Computed values

When Ca2LaIr (Cmcm, orthorhombic) is calculated with r2SCAN+rVV10, the states at Fermi level with spin-orbit coupling is 0.49 per eV per atom and the cohesive energy with spin-orbit coupling is 4.23 eV/atom.
We ran r2SCAN meta-GGA on the (011) surface of Gd2W4O15 (P21/c) (ending in O over 2 O) and found that its outer atoms move out from slab middle (O) is -0.05 Å.
We ran r2SCAN meta-GGA on the (001) surface of PdPt2 (I4/mmm) (ending in half a plane of Pd over Pt) and found that its moment within spheres of topmost atoms (Pd) is 0.40 μB and its moment within spheres of topmost atoms (Pt) is 0.35 μB.
When a neutral Cu vacancy in chalcopyrite CuInS2 (I-42d) (Cu-rich) is calculated with r2SCAN meta-GGA, the formation energy is 0.67 eV.